First-principles data

Calculations on Al4SiTe4 (I-4) with HSEsol yield a formation energy of -0.4 eV per atom. With DFT-r2SCAN, we obtain for the (331) surface plane of Tc2VW (Fm-3m) a surface energy of 3.2 J/m². With r²SCAN+rVV10, we obtain for Bi2CsLiMg3Se (Aem2) a density of 4.81 g/cm³, an energy above competing phases of 37 meV/atom and a cohesive energy of 2.74 eV/atom. With DFT-r2SCAN, we obtain for LiGa2SnSb (P-4m2) a density of 5.28 g/cm³, an energy above competing phases of 44 meV/atom, a cohesive energy of 2.85 eV/atom and a states at Fermi level of 0.01 per eV per atom. With DFT-r2SCAN, we obtain for GeMn2 (Pnma) a net magnetic moment of 0.0 μB per atom. With DFT-r2SCAN, we obtain for Ga3Al5O12 (Cm) (temperature: 300) a lattice thermal conductivity in its best direction at 300 K by the Boltzmann equation in r2SCAN of 33.70 W/(m K), a mean lattice thermal conductivity with one isotope of each element at 300 K by the Boltzmann equation in r2SCAN of 22.83 W/(m K), a share of the heat-carrying phonons' scattering that is by four-phonon collisions at 300 K by the Boltzmann equation in r2SCAN of 2.8 %, a free path beyond which half of the heat is carried at 300 K by the Boltzmann equation in r2SCAN of 83.7 nm, a lattice thermal conductivity along a at 300 K by the Boltzmann equation in r2SCAN of 15.70 W/(m K) and a lattice thermal conductivity along b at 300 K by the Boltzmann equation in r2SCAN of 33.70 W/(m K). Calculations on CRh3Sc (Pm-3m) with SCAN yield a volume of 13 Å³ per atom. Calculations on NiO3Y (P21/c) (double counting: following, bands: r2scan, kelvin: 600, wavelength: 633) with r²SCAN+DMFT at 600 K with no U on the anions yield a reflectance at 633 nm by DMFT of 25 %, an absorption coefficient at 633 nm by DMFT of 22.1 per μm, a photon energy at which an insulator's absorption reaches 5 per μm by DMFT of 0.6 eV and a solar absorptance of a 200 nm film by DMFT of 96 %. Calculations on As3CuHf3Si3 (P4/nmm) with DFT-r2SCAN yield a shear modulus of 86 GPa and a Young's modulus of 213 GPa. Calculations on Co4Ni3Pt (P4/mmm) with DFT-r2SCAN yield a density of 11.09 g/cm³, an energy above competing phases of 28 meV/atom, a cohesive energy of 4.86 eV/atom and a states at Fermi level of 0.65 per eV per atom. Calculations on CdIr2Se4 (Fd-3m) (temperature: 300, grain: 50) with DFT-HSE06 yield a lattice thermal conductivity along c at 300 K by the Boltzmann equation in HSE06 of 18.78 W/(m K) and a share of the lattice thermal conductivity in HSE06 at 300 K that is left in grains of 50 nm of 25 %. With DFT-r2SCAN, we obtain for the (110) surface plane of Bi2Cs2Zr (Ibam) a surface energy of 0.1 J/m². Calculations on Ga2Se3Sn (P63mc) with r²SCAN+rVV10 yield a formation energy of -0.6 eV per atom. Calculations on BaCu2KSb2 (P21/c) with r²SCAN+rVV10 yield a shear modulus of 25 GPa and a Young's modulus of 63 GPa. Calculations on CHf2Po (P63/mmc) with DFT-r2SCAN yield a volume of 18 Å³ per atom. With G0W0 with spin-orbit coupling, we obtain for Ga2O6RhSc (P-3m1) a calculated band gap of 3.1 eV.